First-principles data

Calculations on the band of the Si-O stretch of OH bonded to Si (mixed with the bend of OH bonded to Si; motion of the slab's own bonds; the higher in wavenumber of 2 such; 5 modes per cell) at the reacting site before the step B-O-H* + HfCl4 → B-O-HfCl3* + HCl (earlier: BCl3 binds at O-H and loses Cl as HCl, then H2O replaces the grafted group's Cl with OH, releasing HCl (twice)) on (101)-oriented alpha-cristobalite SiO2 with 4.9 Q3 Si-OH surface sites per nm² (A_cell = 1.6 nm²) with DFT-PBEsol (remark: not checked against measurements) yield an infrared band strength per cell for out-of-plane polarisation of 120 km/mol.